[hybrid DFT (HSE06)] MnNiSe2 [No. 164], neutral interstitial argon, 36 atoms/cell (remark: doubtful): total magnetic moment per cell = 27 μ_B, highest spin moment of any atom = 4.405 μ_B
[DFT-LDA] Cd2HgS2Te [No. 119], substitutional gold on the cadmium site, 1 of 10 replaced (remark: doubtful): total magnetic moment per cell = 0.001 μ_B, highest spin moment of any atom = 0.000 μ_B
[DFT (PBEsol)] PtS [No. 131], substitutional rhodium on the platinum site, 1 of 16 replaced (remark: doubtful: the moment doesn't fit the electron count, so bands are partly filled on this k-mesh): total magnetic moment per cell = 0.729 μ_B, highest spin moment of any atom = 0.334 μ_B
[r2SCAN+D3(BJ)] trigonal silver fulminate (AgNCO) [R-3], Sb substituting for C, 1 in 6: total magnetic moment per cell = 1 μ_B, highest spin moment of any atom = 0.323 μ_B
[r2SCAN+rVV10] P4N6O [No. 58], substitutional selenium on the nitrogen site (3-fold site), 1 of 24 replaced: total magnetic moment per cell = 1 μ_B, highest spin moment of any atom = 0.173 μ_B
[DFT (PBEsol)] NbAsO5 [P4/n], Zr substituting for Nb, 1 in 4: total magnetic moment per cell = 1 μ_B, highest spin moment of any atom = 0.445 μ_B
[TM] Ca2SnO4 [No. 55], substitutional vanadium on the calcium site, 1 of 8 replaced: total magnetic moment per cell = 2.937 μ_B, highest spin moment of any atom = 2.492 μ_B
[MS1] In5GaP5Sb [Pmm2], neutral In vacancy (site 2 of 5), 24-atom cell (remark: doubtful): total magnetic moment per cell = 0.273 μ_B, highest spin moment of any atom = 0.023 μ_B
[optB88-vdW] Mo4GaS8 [F-43m], W substituting for Mo, 25% W (remark: doubtful: the smearing may have much effect on the result): total magnetic moment per cell = 0.000 μ_B, highest spin moment of any atom = 0.001 μ_B
[r2SCAN+rVV10] AgAlS2 [P3m1], Co substituting for Ag, 11.1% Co: total magnetic moment per cell = 2 μ_B, highest spin moment of any atom = 1.833 μ_B
[DFT (r2SCAN)] Cs2LiMnH6 [P-3], neutral He interstitial, 30-atom cell: total magnetic moment per cell = 6 μ_B, highest spin moment of any atom = 2.081 μ_B
[rVV10] In3Ga5Se6S2 [No. 6], substitutional silicon on the gallium site (site 4 of 5), 1 of 10 replaced (remark: doubtful): total magnetic moment per cell = 0.111 μ_B, highest spin moment of any atom = 0.019 μ_B
[r2SCAN+D4] Cs3Rb2AuBi2 [No. 166], neutral rubidium vacancy, 32 atoms/cell: total magnetic moment per cell = 0.959 μ_B, highest spin moment of any atom = 0.051 μ_B
[vdW-DF-cx] Hf2Sn2S5Se3 [P3m1], As substituting for S (site 4 of 5), 1 in 15 (remark: doubtful): total magnetic moment per cell = 0.001 μ_B, highest spin moment of any atom = 0.000 μ_B
[MGGAC] Y2CI2 [P-3m1], neutral C vacancy, 45-atom cell (remark: doubtful): total magnetic moment per cell = 0.489 μ_B, highest spin moment of any atom = 0.023 μ_B
[DFT (PBEsol)] perovskite KVF3, neutral vanadium vacancy, 40 atoms/cell (remark: not the ground state): total magnetic moment per cell = 19 μ_B, highest spin moment of any atom = 1.969 μ_B
[r2SCAN+rVV10] Sr3Ga3Ge2TaO14 [No. 150], substitutional lead on the gallium site, 1 of 6 replaced: total magnetic moment per cell = 1 μ_B, highest spin moment of any atom = 0.175 μ_B
[DFT (r2SCAN)] Ca2MnSbO6 [No. 12], neutral manganese-on-calcium antisite, 40 atoms/cell (remark: not the ground state): total magnetic moment per cell = 21 μ_B, highest spin moment of any atom = 4.367 μ_B
[DFT (PBEsol)] Zn3S2Se [No. 156], substitutional nitrogen on the sulfur site (site 1 of 2), 25% N doping (remark: doubtful: the moment doesn't fit the electron count, so bands are partly filled on this k-mesh): total magnetic moment per cell = 0.642 μ_B, highest spin moment of any atom = 0.403 μ_B
[r2SCAN+rVV10] ZrS3 [P21/m], Fe substituting for S (site 1 of 3), 2.78% Fe: total magnetic moment per cell = 2 μ_B, highest spin moment of any atom = 2.583 μ_B
[optPBE-vdW] double perovskite Bi2MnNiO6 [No. 14], neutral interstitial fluorine, 40 atoms/cell: total magnetic moment per cell = 19 μ_B, highest spin moment of any atom = 2.755 μ_B
[DFT (PBEsol)] MoTe2, substitutional aluminum on the molybdenum site in a sheet, 25% Al doping (remark: doubtful: the moment doesn't fit the electron count, so bands are partly filled on this k-mesh): total magnetic moment per cell = 1.119 μ_B, highest spin moment of any atom = 0.241 μ_B
[DFT (PBEsol)] Sr4RuGaO8 [No. 65], neutral oxygen vacancy (next to 1 Ru), 28 atoms/cell (remark: not the ground state): total magnetic moment per cell = 6 μ_B, highest spin moment of any atom = 1.668 μ_B
[r2SCAN+D3(BJ)] hexagonal ZnSe, substitutional bismuth on the selenium site, 1 of 18 replaced: total magnetic moment per cell = 1 μ_B, highest spin moment of any atom = 0.215 μ_B